We ran PBEsol on HSE06 geometries on technetium incorporated on the gallium sublattice in zinc-blende GaP [F-43m] (charge -1, spin 1/2, about C3v symmetry, nucleus: P with 4 Ga at 2.35 to 2.36 Å, 5.88 Å from the atom with the most spin, mean of 3 alike) and found that its net spin on the atom (in its Voronoi cell) is 0.011 electrons.
We ran PBEsol on HSE06 geometries on gold substituting for gallium (AuGa) in IGZO [#10] (Ga and Zn ordered in rows, charge -1, spin 1/2, about Cs symmetry, nucleus: Au with 5 O at 2.07 to 2.35 Å, part of the defect and with the most spin) and found that its net spin on the atom (in its Voronoi cell) is 0.456 electrons.